Computed values

PBEsol+DMFT predicts that L21 TiFe2Sn ([001]–[110] shear strain: +5.4%) has a calculated band gap Eg of 0.00 eV.
HSE predicts that Sr2PdGa3 [P-6m2, #187] has a D(E) averaged from about 0.2 eV below to about 0.2 eV above EF of 0.601 states/eV per atom.